HfSr$_{4}$P$_{4}$ (P-43n, cubic) / r2SCAN+rVV10 / valence-band separation E$_{v1}$ − E$_{v2}$: 0.00 eV
NbCuO$_{3}$ (P-1, triclinic) / DFT (r2SCAN) / valence-band separation E$_{v1}$ − E$_{v2}$: 0.16 eV
KLuS$_{2}$O$_{8}$ (R-3, rhombohedral) / DFT (r2SCAN) / valence-band separation E$_{v1}$ − E$_{v2}$: 0.00 eV
TlLaSe$_{2}$O$_{6}$ (C2/c, monoclinic) / DFT (r2SCAN) / valence-band separation E$_{v1}$ − E$_{v2}$: 0.00 eV
TaIn$_{2}$BiO$_{8}$ (Cmmm, orthorhombic) / DFT (r2SCAN) / valence-band separation E$_{v1}$ − E$_{v2}$: 0.30 eV
C$_{14}$H$_{12}$N$_{4}$O$_{3}$S (P2$_{1}$, monoclinic) / r2SCAN+rVV10 / valence-band separation E$_{v1}$ − E$_{v2}$: 0.00 eV
InCd$_{2}$LiSe$_{4}$ (Cm, monoclinic) / r2SCAN+rVV10 / valence-band separation E$_{v1}$ − E$_{v2}$: 0.02 eV
C5H16NO5P (P-1) / r2SCAN+rVV10 / valence-band separation E$_{v1}$ − E$_{v2}$: 0.01 eV
ScAcCs$_{2}$Se$_{4}$ (P2/m, monoclinic) / r2SCAN+rVV10 / valence-band separation E$_{v1}$ − E$_{v2}$: 0.03 eV
Rb$_{2}$GeBr$_{2}$Cl$_{4}$ (I4/mmm, tetragonal) / r2SCAN+rVV10 / valence-band separation E$_{v1}$ − E$_{v2}$: 0.00 eV
Ag2HgGeTe2Se2 (C2) / r2SCAN+rVV10 / valence-band separation E$_{v1}$ − E$_{v2}$: 0.04 eV
NbThN$_{3}$ (Cmcm, orthorhombic) / DFT (r2SCAN) / valence-band separation E$_{v1}$ − E$_{v2}$: 0.86 eV